First-principles data

compound & space group & system & theory & remark & result \\
\hline
cotunnite-type calcium dihydride & - & at T = 300 K & r²SCAN & - & lattice thermal conductivity within one 100 nm grain (a) 9.3 W/(m K); lattice thermal conductivity within one 100 nm grain (b) 11 W/(m K); lattice thermal conductivity within one 100 nm grain (c) 9.0 W/(m K) \\
rocksalt plutonium bismuthide & - & - & GGA-PBEsol & - & current weighted mean free path at 300 K 3.6 nm; size of the currents spin polarisation 0.0 % \\
Al3BN4 & Cm & - & r²SCAN & - & switching barrier upper bound 389 meV/atom; ideal switching field upper bound 127 MV/cm; non-polar reference's energy above the crystal 338 meV/atom \\
AlSnO(BO3) & Pnma & at T = 600 K & r²SCAN & - & lattice thermal conductivity 3.8 W/(m K); isotopically pure lattice thermal conductivity 3.9 W/(m K); lattice thermal conductivity in 100 nm grains 3.0 W/(m K); lattice thermal diffusivity 1.2 mm²/s; isochoric heat capacity 3.13 MJ/(m³ K); heat capacity weighted anharmonic linewidth percent of frequency 2.8 \\
hexagonal zinc thioindate & P-3m1 & n-type carriers & HSE06 + spin-orbit coupling & - & Seebeck coefficient at 900 K (doping 1e+18 per cm³) -445 μV/K; Seebeck coefficient at 900 K (doping 1e+19 per cm³) -260 μV/K; Seebeck coefficient at 900 K (doping 1e+20 per cm³) -82 μV/K \\
Mg3TiO2(BO3)2 & Pmc21 & n-type carriers & HSE06 + spin-orbit coupling & - & highest power factor over relaxation time (300 K) 7.2 ×10¹⁰ W/(m K² s); highest power factor over relaxation time (600 K) 7.7 ×10¹⁰ W/(m K² s); highest power factor over relaxation time (900 K) 7.1 ×10¹⁰ W/(m K² s) \\
Pd3S & Cmcm & - & r2SCAN + spin-orbit coupling & The undoped crystal's own electrons and holes change the coefficient by 10 μV/K or more up to 10²¹ per cm³ at 300 K, up to 10²¹ at 600 K and up to 10²¹ at 900 K, and the second set's often at heavier doping and lower temperature too. Those values, of which some even have their sign reversed, hang on the overlap, and on giving electrons and holes the same relaxation time. r2SCAN can close a real gap. HSE06 gives these bands no gap & undoped carriers of each sign (300 K) 1.2e+21 per cm³; undoped carriers of each sign (600 K) 1.4e+21 per cm³; undoped carriers of each sign (900 K) 1.7e+21 per cm³ \\
CrVAsO6 & P42nm & at T = 300 K & r2SCAN+U & - & lattice thermal conductivity (a) 24 W/(m K); lattice thermal conductivity (b) 24 W/(m K); lattice thermal conductivity (c) 29 W/(m K) \\